Simulation summary

Calculations on Na2ZrF6 [#189] with DFT-PBEsol yield a C33 of 153.0 GPa, a C44 of 23.39 GPa, a ν (Hill average) of 0.304, a longitudinal sound speed in the polycrystalline material of 4.986 km s⁻¹, a S-wave velocity of the polycrystalline material of 2.647 km s⁻¹ and a Debye temperature from elastic constants of 392.2 K. Calculations on BaPtBiO6 [#149] with DFT-PBEsol yield a C33 of 92.62 GPa, a C44 of 32.86 GPa, a ν (Hill average) of 0.339, a longitudinal sound speed in the polycrystalline material of 4.183 km s⁻¹, a S-wave velocity of the polycrystalline material of 2.064 km s⁻¹ and a Debye temperature from elastic constants of 272.4 K. With DFT-PBEsol, we obtain for RuLiZn2 [#123] a C33 of 176.4 GPa, a C44 of 108.8 GPa, an intraband plasma frequency ω_p (isotropic average) of 5.611 eV, a ħω_p,ab of 6.022 eV, a Drude plasma frequency for light polarized along c of 4.680 eV and a ρ_0λ averaged over transport directions of 9.907 10⁻¹⁶ Ω m². Calculations on Ti2Nb2Ru [R-3m] with hybrid DFT (HSE06) yield a C33 of 286.3 GPa, a C44 of 56.61 GPa, a largest normal-mode wavenumber at the simulation cell's Brillouin-zone center of 275.7 cm^-1, a ν (Hill average) of 0.351, a longitudinal sound speed in the polycrystalline material of 5.745 km s⁻¹ and a S-wave velocity of the polycrystalline material of 2.753 km s⁻¹. Calculations on ZrSiNbN3 [#156] with hybrid DFT (HSE06) yield a C33 of 552.4 GPa, a C44 of 187.0 GPa, a ν (Hill average) of 0.270, a longitudinal sound speed in the polycrystalline material of 8.389 km s⁻¹, a S-wave velocity of the polycrystalline material of 4.707 km s⁻¹ and a Debye temperature from elastic constants of 725.9 K. Calculations on RuCo4Al5 [P4/mmm] with DFT-PBEsol yield a C33 of 345.2 GPa, a C44 of 143.4 GPa, a ν (Hill average) of 0.238, a longitudinal sound speed in the polycrystalline material of 7.377 km s⁻¹, a S-wave velocity of the polycrystalline material of 4.328 km s⁻¹ and a Debye temperature from elastic constants of 629.6 K. With DFT-PBEsol, we obtain for Rb2TaSCl5 [#107] a C33 of 18.15 GPa, a C44 of 7.45 GPa, a ν (Hill average) of 0.276, a longitudinal sound speed in the polycrystalline material of 2.441 km s⁻¹, a S-wave velocity of the polycrystalline material of 1.357 km s⁻¹ and a Debye temperature from elastic constants of 148.5 K. With DFT-PBEsol, we obtain for YAgS2 [#113] a C33 of 95.21 GPa, a C44 of 32.37 GPa, a ν (Hill average) of 0.299, a longitudinal sound speed in the polycrystalline material of 4.716 km s⁻¹, a S-wave velocity of the polycrystalline material of 2.526 km s⁻¹ and a Debye temperature from elastic constants of 304.4 K. Experimentally, ScAlO3 (perovskite, Pnma) has a longitudinal speed of sound of 10.08 km/s (isotropic aggregate) and a transverse speed of sound of 5.72 km/s (isotropic aggregate value). Calculations on ScAlO3 [R-3] with DFT-PBEsol yield a C33 of 327.2 GPa, a C44 of 106.8 GPa, a ν (Hill average) of 0.293, a longitudinal sound speed in the polycrystalline material of 9.271 km s⁻¹, a S-wave velocity of the polycrystalline material of 5.017 km s⁻¹ and a Debye temperature from elastic constants of 773.8 K. With DFT-PBEsol, we obtain for Nb4CN3 [#164] a C33 of 671.4 GPa, a C44 of 180.7 GPa, a ν (Hill average) of 0.250, a longitudinal sound speed in the polycrystalline material of 8.460 km s⁻¹, a S-wave velocity of the polycrystalline material of 4.883 km s⁻¹ and a Debye temperature from elastic constants of 735.8 K. Calculations on Sn2As2STe4 [#164] with DFT (LDA) yield a C33 of 56.97 GPa, a C44 of 43.92 GPa and a ν (Hill average) of 0.237. With hybrid DFT (HSE06), we obtain for ordered Cs0.5Rb0.5HI2 [#97] a C33 of 10.27 GPa, a C44 of 3.21 GPa, a ν (Hill average) of 0.288, a longitudinal sound speed in the polycrystalline material of 1.889 km s⁻¹, a S-wave velocity of the polycrystalline material of 1.030 km s⁻¹ and a Debye temperature from elastic constants of 98.43 K.